Relaxed structures from a DFT study of interstitial H near the interface of SiO2 on the polar faces of GaN

They can include metastable forms and reference structures, such as a clean host or a free molecule. Learned potentials proposed many of the starting structures, and made any amorphous part.

A periodic cell (Ga79H7N75O73Si33, charge -1), relaxed in r2SCAN:
267
Lattice="11.4786 0 0 -0.4415 11.4701 0 0.483 -0.349 25.1699" pbc="T T T"
N 2.269 8.85 0.444
N 8.442 7.203 0.495
N 4.569 11.113 0.592
N 9.356 4.184 0.692
N 6.227 4.886 0.737
N 3.197 5.737 0.712
N 0.092 6.48 0.713
N 5.392 8.015 0.678
N 1.861 0.465 0.85
N 0.986 3.472 0.84
N 10.683 9.566 0.822
N 7.698 10.356 0.828
N 10.29 1.192 0.895
N 7.172 1.928 0.886
N 4.087 2.73 0.962
Ga 10.23 7.738 1.246
Ga 4.049 9.35 1.208
Ga 3.695 0.887 1.335
Ga 7.992 5.438 1.257
Ga 1.852 7.062 1.264
Ga 7.18 8.55 1.312
Ga 0.999 10.097 1.324
Ga 6.734 0.113 1.37
Ga 8.951 2.432 1.425
Ga 2.738 4 1.431
Ga 11.096 4.74 1.355
Ga 4.974 6.207 1.362
Ga 0.537 1.709 1.494
Ga 5.858 3.191 1.516
Ga 9.428 10.893 1.483
N 8.036 5.501 3.245
N 1.874 7.051 3.242
N 10.228 7.78 3.234
N 4.068 9.321 3.207
N 6.73 0.124 3.33
N 3.656 0.895 3.318
N 11.122 4.727 3.31
N 4.963 6.261 3.301
N 7.168 8.54 3.265
N 0.998 10.075 3.277
N 0.559 1.683 3.411
N 8.928 2.441 3.376
N 5.846 3.196 3.428
N 2.742 3.983 3.361
N 9.394 10.85 3.405
Ga 3.194 5.776 3.94
Ga 0.095 6.527 3.897
Ga 8.484 7.266 3.929
Ga 5.391 8.055 3.911
Ga 2.326 8.821 3.924
Ga 10.718 9.545 3.939
Ga 4.521 11.084 3.947
Ga 1.891 0.383 3.958
Ga 10.264 1.174 4.015
Ga 7.168 1.903 3.998
Ga 4.061 2.683 3.992
Ga 0.976 3.48 3.989
Ga 9.351 4.244 3.953
Ga 6.293 5.003 3.971
Ga 7.612 10.319 3.962
N 1.876 0.385 5.907
N 7.154 1.918 5.931
N 4.056 2.698 5.939
N 0.976 3.467 5.915
N 9.35 4.247 5.899
N 6.283 5.008 5.914
N 3.209 5.769 5.882
N 0.106 6.527 5.865
N 8.486 7.282 5.889
N 5.405 8.055 5.879
N 2.331 8.834 5.881
N 10.73 9.561 5.887
N 7.616 10.326 5.915
N 4.526 11.093 5.907
N 10.266 1.165 5.957
Ga 3.634 0.895 6.548
Ga 8.919 2.454 6.528
Ga 5.838 3.22 6.544
Ga 2.73 4.001 6.545
Ga 11.127 4.736 6.521
Ga 1.887 7.045 6.496
Ga 10.252 7.797 6.53
Ga 9.398 10.82 6.538
Ga 6.734 0.131 6.562
Ga 0.576 1.676 6.556
Ga 8.034 5.512 6.58
Ga 4.964 6.28 6.566
Ga 7.165 8.55 6.563
Ga 4.094 9.317 6.566
Ga 0.997 10.086 6.57
N 8.905 2.453 8.45
N 1.912 7.054 8.418
N 6.746 0.14 8.512
N 3.632 0.903 8.491
N 0.59 1.671 8.503
N 5.828 3.232 8.485
N 2.698 4.02 8.48
N 11.122 4.719 8.458
N 8.016 5.51 8.536
N 4.971 6.283 8.525
N 10.25 7.807 8.479
N 7.176 8.557 8.522
N 4.112 9.322 8.53
N 1.003 10.098 8.54
N 9.427 10.808 8.482
Ga 10.254 1.172 9.006
Ga 4.03 2.732 9.047
Ga 0.144 6.525 8.99
Ga 7.147 1.95 9.125
Ga 9.354 4.22 9.117
Ga 2.324 8.804 9.14
Ga 4.528 11.132 9.136
Ga 1.896 0.405 9.224
Ga 0.957 3.461 9.174
Ga 6.245 4.99 9.225
Ga 3.195 5.782 9.17
Ga 8.498 7.286 9.181
Ga 5.436 8.04 9.215
Ga 10.744 9.547 9.216
Ga 7.662 10.344 9.152
N 10.218 1.181 10.877
N 3.963 2.775 10.919
N 0.211 6.524 10.85
N 9.339 4.206 11.05
N 7.111 1.964 11.067
N 3.205 5.787 11.091
N 8.504 7.269 11.143
N 2.36 8.811 11.073
N 7.738 10.37 11.083
N 4.523 11.16 11.112
N 1.921 0.429 11.247
N 0.878 3.432 11.184
N 6.199 4.966 11.225
N 5.463 8.07 11.23
N 10.806 9.491 11.275
Ga 4.098 9.36 11.546
Ga 11.09 4.843 11.585
Ga 6.796 0.162 11.697
Ga 0.421 1.573 11.699
Ga 8.909 2.414 11.654
Ga 5.698 3.131 11.709
Ga 8 5.456 11.742
Ga 10.338 7.595 11.666
Ga 9.53 10.906 11.676
Ga 3.737 1.065 11.751
Ga 2.697 4.012 11.768
Ga 1.874 7.023 11.777
Ga 7.27 8.622 11.858
Ga 1.132 10.071 11.949
Ga 4.9 6.276 11.952
O 10.62 6.03 13.035
O 11.018 0.357 13.154
O 4.854 2.076 13.154
H 2.669 3.991 13.288
H 1.625 7.038 13.284
O 6.721 -0.172 13.427
O 8.973 1.989 13.411
O 8.159 5.337 13.529
O 7.523 8.924 13.624
O 1.867 10.053 13.602
O 4.803 6.327 13.771
Si 9.865 0.929 14.233
Si 9.585 5.567 14.219
Si 7.132 10.319 14.385
O 8.579 11.095 14.69
Si 4.895 2.498 14.761
O 6.008 3.721 14.779
O 3.28 8.163 14.788
O 10.076 4.21 14.914
Si 2.647 9.656 14.983
Si 3.943 6.729 15.087
O 3.438 3.051 15.204
O 3.804 10.713 15.199
O 2.756 5.611 15.313
O 9.656 6.792 15.269
O 10.628 1.682 15.442
O 5.325 1.333 15.705
O 0.927 3.614 15.683
O 6.197 10.113 15.658
Si 10.86 3.219 15.918
Si 2.45 4.126 15.885
O 7.37 5.854 15.996
Si 6.743 4.332 16.091
O 1.606 9.55 16.226
Si 5.084 11.23 16.269
Si 8.547 6.913 16.428
O 4.785 6.814 16.511
O 7.86 3.301 16.627
O 8.267 8.489 16.659
O 10.6 9.81 16.843
H 6.632 0.39 17.123
O 5.603 4.462 17.244
O 10.282 3.333 17.444
O 2.636 4.145 17.468
Si 0.612 9.551 17.467
Si 9.126 9.596 17.487
O 4.256 10.685 17.628
O 8.241 10.919 17.689
Si 5.268 5.951 17.814
O 9.131 6.403 17.851
Si 8.737 3.167 17.991
O 0.649 8.121 18.271
O 1.004 10.738 18.525
O 6.603 6.435 18.648
O 8.46 1.788 18.754
Si 7.988 0.248 18.939
Si 2.78 4.842 18.896
O 4.073 5.827 18.894
Si 8.12 5.934 19.032
O 9.48 9.122 19.007
O 8.287 4.321 19.057
Si 4.495 11.158 19.138
O 1.479 5.744 19.241
O 6.471 0.068 19.429
O 4.071 1.051 19.407
Si 1.009 7.252 19.595
O 2.988 3.601 19.89
Si 1.269 -0.181 20.044
O 4.078 9.901 20.111
O 1.678 1.375 20.257
Si 3.168 2.054 20.293
O 2.239 7.976 20.349
Si 9.497 10.075 20.329
O 8.27 11.094 20.283
O 8.58 6.583 20.435
O 10.787 11.03 20.488
O 11.207 7.094 20.603
Si 2.879 9.309 21.002
O 1.746 10.458 21.08
Si 9.753 7.341 21.26
O 9.479 8.925 21.465
O 3.918 2.217 21.721
O 5.313 0.033 22.336
O 3.231 8.903 22.546
Si 4.808 1.471 22.818
O 9.645 6.73 22.794
O 5.739 8.946 23.392
O 4.893 4.444 23.511
O 11.047 4.573 23.536
O 1.063 7.652 23.531
O 6.032 2.22 23.59
O 9.755 2.217 23.611
O 8.344 4.4 23.622
O 2.306 5.052 23.552
O 6.967 6.551 23.646
O 1.104 1.198 23.73
O 7.769 -0.255 23.792
O 4.279 6.889 23.798
O 8.319 8.626 23.817
Si 2.235 8.698 23.812
O 9.899 10.645 23.816
Ga 5.582 10.684 23.759
Ga 0.733 5.893 23.918
Si 8.524 7.04 23.916
O 1.583 10.196 23.887
O 3.683 1.013 23.971
Si 9.771 3.756 24.037
Ga 6.585 3.992 23.958
Ga 10.839 0.886 24.086
Si 3.758 5.373 24.084
Si 5.729 7.548 24.076
Si 8.43 10.162 24.224
Si 2.284 0.273 24.258
H 7.621 1.548 25.029
H 1.478 3.067 24.987
H 11.115 9.339 24.976
H 4.653 2.41 25.117

A periodic cell (Ga79H7N75O73Si33, charge -1), relaxed in r2SCAN:
267
Lattice="11.4786 0 0 -0.4415 11.4701 0 0.483 -0.349 25.1699" pbc="T T T"
N 2.279 8.855 0.416
N 8.434 7.21 0.5
N 4.566 11.116 0.585
N 9.353 4.188 0.679
N 6.226 4.885 0.728
N 3.2 5.738 0.693
N 0.092 6.485 0.69
N 5.388 8.012 0.667
N 1.858 0.465 0.826
N 0.982 3.472 0.826
N 10.681 9.565 0.805
N 7.691 10.357 0.823
N 10.285 1.195 0.889
N 7.168 1.927 0.879
N 4.082 2.725 0.947
Ga 1.854 7.063 1.248
Ga 10.228 7.737 1.243
Ga 4.047 9.348 1.204
Ga 3.688 0.885 1.336
Ga 11.096 4.743 1.345
Ga 7.988 5.437 1.26
Ga 7.171 8.551 1.318
Ga 1 10.092 1.302
Ga 6.729 0.116 1.375
Ga 8.946 2.436 1.424
Ga 2.735 3.999 1.418
Ga 4.972 6.204 1.36
Ga 0.536 1.708 1.487
Ga 5.851 3.188 1.511
Ga 9.425 10.891 1.475
N 8.025 5.489 3.242
N 1.866 7.035 3.227
N 10.217 7.765 3.224
N 4.06 9.308 3.197
N 6.718 0.114 3.328
N 3.645 0.883 3.308
N 2.733 3.971 3.346
N 11.114 4.717 3.297
N 4.954 6.247 3.297
N 7.157 8.529 3.264
N 0.988 10.06 3.258
N 0.549 1.672 3.401
N 8.915 2.432 3.37
N 5.834 3.185 3.419
N 9.382 10.838 3.393
Ga 3.184 5.759 3.941
Ga 0.087 6.514 3.894
Ga 8.473 7.253 3.929
Ga 5.38 8.04 3.915
Ga 2.317 8.803 3.912
Ga 10.705 9.53 3.929
Ga 4.508 11.07 3.946
Ga 1.878 0.368 3.95
Ga 10.251 1.161 4.008
Ga 7.153 1.894 4.003
Ga 4.049 2.671 3.99
Ga 0.969 3.469 3.985
Ga 9.343 4.233 3.952
Ga 6.281 4.987 3.977
Ga 7.601 10.308 3.962
N 1.854 0.358 5.893
N 10.241 1.142 5.943
N 7.131 1.899 5.933
N 4.039 2.672 5.93
N 0.965 3.448 5.909
N 9.336 4.228 5.895
N 6.267 4.98 5.919
N 3.195 5.736 5.882
N 0.091 6.502 5.86
N 8.467 7.257 5.885
N 5.389 8.03 5.88
N 2.318 8.8 5.864
N 10.702 9.533 5.872
N 7.595 10.303 5.91
N 4.506 11.069 5.898
Ga 3.613 0.872 6.546
Ga 0.551 1.654 6.541
Ga 8.899 2.435 6.526
Ga 11.113 4.71 6.526
Ga 1.873 7.012 6.496
Ga 10.233 7.769 6.531
Ga 0.975 10.048 6.543
Ga 9.375 10.797 6.535
Ga 6.711 0.107 6.563
Ga 5.81 3.194 6.566
Ga 2.719 3.965 6.565
Ga 8.017 5.488 6.587
Ga 4.947 6.252 6.571
Ga 7.15 8.527 6.566
Ga 4.075 9.292 6.564
N 8.881 2.433 8.443
N 1.897 7 8.417
N 6.714 0.107 8.508
N 3.591 0.865 8.477
N 0.549 1.645 8.476
N 5.788 3.197 8.507
N 2.69 3.964 8.502
N 11.105 4.684 8.463
N 7.997 5.481 8.542
N 4.952 6.246 8.528
N 10.222 7.761 8.481
N 7.159 8.527 8.526
N 4.088 9.287 8.526
N 0.967 10.028 8.492
N 9.391 10.777 8.479
Ga 10.222 1.145 9
Ga 0.126 6.487 8.996
Ga 7.125 1.917 9.118
Ga 4 2.662 9.127
Ga 9.335 4.194 9.13
Ga 2.296 8.759 9.121
Ga 4.486 11.111 9.143
Ga 1.837 0.342 9.17
Ga 0.94 3.418 9.181
Ga 6.23 4.956 9.24
Ga 3.182 5.729 9.184
Ga 8.471 7.253 9.203
Ga 5.419 8.003 9.208
Ga 10.709 9.509 9.199
Ga 7.626 10.317 9.165
N 10.168 1.153 10.872
N 0.196 6.483 10.859
N 7.103 1.929 11.042
N 3.94 2.654 11.011
N 1.779 0.309 11.099
N 9.323 4.187 11.068
N 3.202 5.714 11.105
N 2.335 8.751 11.059
N 7.686 10.348 11.105
N 4.464 11.13 11.102
N 0.865 3.383 11.195
N 6.199 4.943 11.233
N 8.472 7.243 11.179
N 5.449 8.03 11.226
N 10.741 9.442 11.246
Ga 4.081 9.324 11.472
Ga 8.878 2.387 11.65
Ga 11.082 4.801 11.601
Ga 6.715 0.154 11.686
Ga 0.394 1.511 11.654
Ga 5.702 3.103 11.719
Ga 10.318 7.558 11.663
Ga 9.492 10.879 11.661
Ga 2.698 3.927 11.811
Ga 7.989 5.425 11.795
Ga 1.872 6.962 11.778
Ga 3.553 0.944 11.894
Ga 7.237 8.606 11.891
Ga 1.065 10.01 11.881
Ga 4.891 6.239 11.951
O 10.634 6.02 13.059
O 10.961 0.331 13.161
O 5.253 2.308 13.293
H 2.637 3.948 13.337
H 1.682 6.928 13.292
O 6.655 -0.161 13.435
H 3.136 0.855 13.364
O 8.98 2.047 13.432
O 8.19 5.336 13.594
O 1.565 9.755 13.618
O 7.44 8.959 13.681
O 4.833 6.386 13.781
Si 9.853 0.965 14.239
Si 9.619 5.598 14.268
Si 7.103 10.385 14.394
O 8.523 11.162 14.743
Si 5.102 2.557 14.86
O 3.235 8.103 14.939
Si 2.448 9.52 14.933
O 10.173 4.296 15.034
O 3.601 10.659 15.03
O 6.117 3.81 15.079
Si 3.987 6.685 15.126
O 2.842 5.531 15.324
O 9.674 6.872 15.282
O 3.607 2.979 15.352
O 10.624 1.714 15.456
O 1.044 3.522 15.726
O 6.164 10.288 15.726
O 5.507 1.266 15.757
Si 2.561 4.059 15.934
Si 10.952 3.227 15.959
Si 4.807 11.149 15.989
O 7.47 5.902 16.155
Si 6.876 4.386 16.345
O 1.548 9.582 16.273
O 4.858 6.758 16.547
Si 8.617 7.022 16.483
O 8.261 8.6 16.675
O 8 3.327 16.805
O 10.543 9.974 16.897
O 10.45 3.353 17.52
O 2.723 4.191 17.522
O 5.772 4.498 17.533
Si 0.545 9.647 17.504
Si 9.065 9.735 17.521
O 4.34 10.876 17.52
O 8.157 11.061 17.738
Si 5.349 6.015 17.928
O 9.221 6.585 17.923
Si 8.93 3.256 18.131
O 0.545 8.226 18.311
O 1.005 10.838 18.528
O 6.682 6.561 18.744
O 8.666 1.892 18.947
Si 2.819 4.946 18.925
Si 4.95 -0.109 19.046
O 4.114 5.932 18.966
O 9.408 9.253 19.04
Si 8.076 0.392 19.067
O 8.474 4.462 19.132
Si 8.217 6.071 19.095
O 6.485 0.362 19.227
O 1.515 5.867 19.202
O 4.047 1.221 19.289
Si 1.035 7.361 19.594
Si 1.262 -0.069 20.043
O 2.977 3.735 19.968
O 4.088 10.105 20.019
O 1.682 1.483 20.24
O 2.299 8.134 20.235
Si 3.169 2.168 20.277
Si 9.501 10.156 20.387
O 8.212 11.126 20.402
O 8.653 6.709 20.505
O 10.763 11.161 20.463
O 11.293 7.168 20.669
Si 2.919 9.45 20.946
O 1.755 10.569 21.065
Si 9.844 7.42 21.334
O 9.594 9.012 21.512
O 3.966 2.227 21.679
O 5.342 0.046 22.322
O 3.259 8.975 22.473
Si 4.823 1.48 22.804
O 9.711 6.786 22.851
O 5.733 8.956 23.387
O 4.913 4.474 23.482
O 11.055 4.575 23.52
O 2.315 5.039 23.534
O 1.134 7.638 23.468
O 6.036 2.236 23.581
O 9.755 2.227 23.593
O 8.353 4.421 23.603
O 6.975 6.565 23.632
O 1.098 1.189 23.705
O 7.767 -0.246 23.783
O 4.268 6.909 23.773
O 8.31 8.64 23.801
Si 2.281 8.707 23.762
Ga 5.58 10.693 23.769
O 9.89 10.658 23.813
O 3.677 1.022 23.929
Ga 0.748 5.895 23.902
Si 8.528 7.057 23.93
O 1.601 10.194 23.857
Si 9.775 3.766 24.026
Ga 6.594 4.008 23.955
Ga 10.834 0.898 24.09
Si 3.764 5.381 24.066
Si 5.729 7.555 24.066
Si 2.285 0.274 24.236
Si 8.423 10.172 24.226
H 7.618 1.545 25.024
H 1.474 3.068 24.973
H 11.11 9.335 24.958
H 4.65 2.402 25.103

A periodic cell (Ga79H7N75O73Si33, charge -1), relaxed in r2SCAN:
267
Lattice="11.4786 0 0 -0.4415 11.4701 0 0.483 -0.349 25.1699" pbc="T T T"
N 2.288 8.885 0.44
N 8.443 7.235 0.521
N 4.574 11.156 0.596
N 9.369 4.214 0.706
N 6.235 4.912 0.739
N 3.209 5.769 0.723
N 0.103 6.513 0.72
N 5.398 8.048 0.694
N 1.885 0.507 0.828
N 0.999 3.503 0.848
N 10.697 9.598 0.828
N 7.704 10.391 0.845
N 10.302 1.218 0.909
N 7.188 1.958 0.893
N 4.101 2.751 0.949
Ga 4.06 9.386 1.218
Ga 8 5.461 1.273
Ga 1.866 7.097 1.271
Ga 10.243 7.768 1.264
Ga 7.186 8.582 1.334
Ga 1.019 10.133 1.314
Ga 6.74 0.147 1.383
Ga 3.706 0.917 1.358
Ga 8.968 2.463 1.444
Ga 2.756 4.026 1.434
Ga 11.112 4.772 1.367
Ga 4.988 6.235 1.373
Ga 0.555 1.736 1.498
Ga 5.868 3.218 1.519
Ga 9.44 10.92 1.497
N 4.09 9.343 3.22
N 6.75 0.145 3.343
N 3.675 0.916 3.333
N 11.146 4.747 3.325
N 8.06 5.518 3.261
N 4.987 6.279 3.314
N 1.895 7.071 3.253
N 10.251 7.8 3.251
N 7.191 8.56 3.285
N 1.019 10.098 3.277
N 0.582 1.702 3.418
N 8.952 2.461 3.394
N 5.867 3.213 3.433
N 2.767 4 3.367
N 9.417 10.869 3.421
Ga 0.119 6.545 3.917
Ga 8.508 7.282 3.947
Ga 5.414 8.073 3.929
Ga 2.346 8.842 3.934
Ga 1.909 0.4 3.974
Ga 10.29 1.192 4.035
Ga 7.191 1.922 4.015
Ga 4.084 2.703 4.009
Ga 1.001 3.496 4.004
Ga 9.377 4.262 3.976
Ga 6.317 5.019 3.985
Ga 3.216 5.794 3.953
Ga 10.743 9.564 3.957
Ga 7.635 10.339 3.979
Ga 4.544 11.103 3.964
N 1.903 0.392 5.924
N 7.189 1.926 5.949
N 1.01 3.473 5.934
N 9.386 4.255 5.926
N 6.322 5.013 5.928
N 3.241 5.777 5.897
N 0.138 6.533 5.887
N 8.52 7.286 5.908
N 5.44 8.063 5.898
N 2.358 8.842 5.894
N 10.759 9.567 5.91
N 7.649 10.336 5.931
N 4.558 11.104 5.923
N 10.301 1.175 5.978
N 4.091 2.706 5.955
Ga 1.919 7.051 6.518
Ga 6.769 0.138 6.581
Ga 3.661 0.902 6.562
Ga 0.609 1.685 6.586
Ga 8.954 2.461 6.557
Ga 5.876 3.228 6.565
Ga 2.764 4.008 6.568
Ga 11.164 4.742 6.553
Ga 8.069 5.518 6.611
Ga 5.002 6.281 6.578
Ga 10.284 7.8 6.559
Ga 7.207 8.557 6.582
Ga 4.122 9.323 6.575
Ga 1.027 10.092 6.596
Ga 9.429 10.831 6.564
N 1.952 7.049 8.444
N 6.789 0.135 8.532
N 3.661 0.899 8.504
N 0.635 1.672 8.54
N 8.948 2.45 8.482
N 5.878 3.231 8.504
N 2.747 4.015 8.504
N 11.173 4.714 8.493
N 5.027 6.271 8.534
N 10.287 7.795 8.512
N 7.236 8.554 8.541
N 4.146 9.317 8.536
N 9.462 10.813 8.51
N 8.064 5.503 8.571
N 1.038 10.092 8.572
Ga 10.299 1.173 9.047
Ga 0.187 6.52 9.034
Ga 4.083 2.724 9.062
Ga 4.564 11.131 9.134
Ga 7.187 1.945 9.151
Ga 1.012 3.46 9.219
Ga 9.406 4.215 9.159
Ga 3.252 5.78 9.185
Ga 8.54 7.272 9.235
Ga 5.488 8.035 9.197
Ga 2.364 8.796 9.166
Ga 10.769 9.54 9.239
Ga 7.702 10.339 9.19
Ga 1.934 0.398 9.261
Ga 6.298 4.981 9.269
N 10.275 1.179 10.922
N 4.037 2.74 10.929
N 0.261 6.513 10.899
N 7.153 1.945 11.095
N 9.41 4.186 11.088
N 3.287 5.78 11.098
N 2.414 8.794 11.113
N 7.778 10.356 11.135
N 4.557 11.149 11.098
N 0.964 3.424 11.243
N 8.546 7.236 11.219
N 5.527 8.065 11.176
N 1.959 0.397 11.319
N 6.268 4.943 11.281
N 10.815 9.476 11.273
Ga 4.175 9.34 11.502
Ga 6.822 0.147 11.712
Ga 8.95 2.404 11.694
Ga 11.163 4.824 11.655
Ga 10.384 7.573 11.719
Ga 9.569 10.905 11.723
Ga 3.786 1.049 11.776
Ga 0.469 1.569 11.761
Ga 5.743 3.105 11.758
Ga 2.8 4.001 11.792
Ga 8.072 5.41 11.847
Ga 1.944 6.987 11.816
Ga 7.291 8.594 11.893
Ga 1.125 10.017 11.947
Ga 4.978 6.294 11.964
O 10.686 5.981 13.106
O 10.967 0.342 13.236
O 4.879 1.991 13.204
H 3.026 3.956 13.282
H 1.747 6.868 13.319
O 8.886 1.919 13.436
O 6.139 11.178 13.417
O 8.313 5.096 13.612
O 5.078 6.694 13.73
O 7.391 8.842 13.69
O 1.414 9.668 13.689
Si 9.766 0.872 14.29
Si 9.725 5.42 14.321
Si 7.037 10.263 14.391
H 1.373 4.594 14.591
O 8.472 11.01 14.675
Si 4.845 2.406 14.827
O 5.979 3.601 14.876
O 3.168 8.004 14.902
Si 2.387 9.409 14.941
O 3.53 10.579 14.898
O 10.341 4.124 15.039
Si 4.149 6.708 15.081
O 3.413 5.318 15.164
O 3.38 2.828 15.299
O 9.674 6.687 15.334
O 10.347 1.544 15.614
O 5.364 1.157 15.727
Si 2.289 4.076 15.651
O 6.081 10.199 15.709
Si 4.699 11.033 15.937
O 7.359 5.796 16.008
O 1.012 2.927 16.079
Si 10.916 3.001 16.096
Si 6.699 4.294 16.157
O 1.567 9.489 16.32
Si 8.525 6.859 16.445
O 4.937 6.956 16.535
O 8.226 8.453 16.634
O 7.806 3.267 16.723
O 10.529 9.802 16.848
O 2.322 4.612 17.216
O 5.557 4.493 17.291
O 4.179 10.698 17.434
Si 0.515 9.512 17.514
Si 9.047 9.586 17.47
O 10.239 3.281 17.57
O 8.145 10.92 17.654
Si 5.241 6.003 17.826
O 9.07 6.401 17.901
Si 8.703 3.163 18.076
O 0.524 8.087 18.311
O 0.929 10.71 18.545
Si 2.671 4.919 18.717
O 6.558 6.436 18.726
O 8.427 1.773 18.838
O 3.982 5.892 18.829
Si 7.984 0.237 18.955
O 9.391 9.148 19.004
Si 4.411 11.164 18.963
O 6.403 0.092 19.091
O 8.237 4.318 19.134
Si 8.07 5.932 19.09
O 3.994 1.038 19.228
O 1.428 5.741 19.368
O 2.967 3.554 19.541
Si 0.956 7.251 19.637
Si 1.203 -0.157 20.044
O 4.011 9.945 19.979
Si 3.133 2.076 20.124
O 1.642 1.394 20.206
O 2.194 8.037 20.309
Si 9.434 10.074 20.342
O 8.15 11.043 20.313
O 8.552 6.585 20.487
O 10.706 11.062 20.481
O 11.18 7.125 20.676
Si 2.847 9.36 20.95
O 1.71 10.505 21.074
Si 9.72 7.35 21.303
O 3.939 2.244 21.536
O 9.433 8.938 21.48
O 5.294 0.066 22.299
O 3.24 8.942 22.483
Si 4.781 1.531 22.712
O 9.638 6.762 22.843
O 5.715 8.999 23.423
O 6.015 2.271 23.486
O 4.896 4.496 23.512
O 11.051 4.606 23.548
O 1.096 7.686 23.526
O 9.751 2.249 23.627
O 8.347 4.434 23.638
O 2.309 5.08 23.568
O 1.086 1.216 23.724
O 6.954 6.588 23.662
Ga 5.566 10.751 23.749
O 7.762 -0.22 23.799
O 4.266 6.94 23.811
Si 2.275 8.731 23.783
O 8.297 8.657 23.842
O 9.886 10.673 23.823
O 3.651 1.121 23.879
Ga 6.583 4.017 23.945
Ga 0.739 5.931 23.923
O 1.638 10.235 23.871
Si 9.776 3.79 24.05
Si 8.509 7.072 23.953
Ga 10.83 0.912 24.103
Si 3.76 5.415 24.096
Si 5.723 7.594 24.092
Si 2.298 0.323 24.232
Si 8.419 10.194 24.241
H 7.656 1.573 25.036
H 1.489 3.103 24.994
H 11.123 9.362 24.98
H 4.652 2.412 25.102
